Computed values

Task: estimate the PBE+U result for the copper nickel fluoride Cu$_{5}$NiF$_{8}$ (space group R-3m).
Answer: net magnetization 0.2 μB/atom

Q: What does DFT-LDA give for NiAs-type CrSb (space group P63/mmc)?
A: The net magnetization is 1.2 μB/atom.

Task: estimate the BLYP result for NiWO4 (space group P2/c) (-2.4% uniaxial strain along [100]).
Answer: net magnetization 0.3 μB/atom

Q: What does DFT (PBE) give for Mn2FeO3 (space group P2/m) (-2.25% biaxial strain in the (001) plane, other dimensions held)?
A: The net magnetization is 2.1 μB/atom.

Task: estimate the PBE+U result for the strontium manganese fluoride SrMnF$_{5}$ (space group P2$_{1}$2$_{1}$2$_{1}$).
Answer: net magnetization 0.6 μB/atom

Task: estimate the r2SCAN meta-GGA result for NiAs-type CrTe (space group P63/mmc) (+5.4% shear strain between [1-100] and [0001]).
Answer: net magnetization 2.0 μB/atom
Experimentally, unstrained CrTe (P63/mmc) has a saturation moment per atom of 1.2 μB (extrapolated to 0 K).

Q: What does DFT (PBE) give for a nanosheet of Ca$_{2}$FeO$_{3}$Cl (in-plane ε$_{xx}$ = ε$_{yy}$ = -1%)?
A: The net magnetization is 0.6 μB/atom.

Q: What does PBE+U give for AgCrVO4 (space group Cmcm)?
A: The net magnetization is 0.6 μB/atom.